Simulation summary

harmonic transition-state theory on RPBE//rev-vdW-DF2 run on the reaction (CH3)2NNH2* → N(CH3)2* + NH2* on Rh(111) precovered with 2.5 Me-amd per nm², 1.57 nm² cell, Me-amd: N,N'-dimethylacetamidinate (remark: may be too fast, as any rise to the separated fragments isn't counted; the reactant is unbound in this method, so this means little) finished: log10 k_fwd (s⁻¹) at 200 °C = 9.3, log10 k_fwd (s⁻¹) at 300 °C = 10.0, log10 k_fwd (s⁻¹) at 400 °C = 10.6
harmonic transition-state theory on r2SCAN+rVV10//rev-vdW-DF2 run on dissociation step CF(a) → C(a) + F(a) on Ru(0001) with a pre-existing adlayer of 5.9 N atoms per nm², 1.02 nm² of surface per periodic cell (remark: the same calculation in rev-vdW-DF2 missed its lab check on clean surfaces' barriers) finished: log10 k_fwd (s⁻¹) at 200 °C = -3.6, log10 k_fwd (s⁻¹) at 300 °C = -0.7, log10 k_fwd (s⁻¹) at 400 °C = 1.3, log10(k_rev/s⁻¹) at 300 °C, per site at unit coverages = 2.1
harmonic transition-state theory on RPBE//rev-vdW-DF2 run on decomposition of adsorbed CF3C(O)CO to adsorbed CF3CO and adsorbed CO on the Ir(100) surface finished: log10 k_fwd (s⁻¹) at 200 °C = 13.0, log10 k_fwd (s⁻¹) at 300 °C = 13.1, log10 k_fwd (s⁻¹) at 400 °C = 13.1, log10(k_rev/s⁻¹) at 300 °C, per site at unit coverages = -3.0